Computed values

| compound | symmetry | functional | remark | energy of mixing from Sb4SeTe5 and Bi4SeTe5 in the C2/m structure [meV/atom] |
|---|---|---|---|---|
| Bi3SbSeTe5 | Cm, no. 8 | HSE06+D3(BJ) | doubtful: it includes the strain energy of another functional's geometry | 3.985 |
| Bi2Sb2SeTe5 | C2/m, no. 12 | rev-vdW-DF2 | - | 5.822 |